First-principles data

Q: What does EAM (force field) give for Ta3MoCo2 (110) (No. 42) (8.6 Å thick layer)?
A: The surface energy is 2.25 J/m².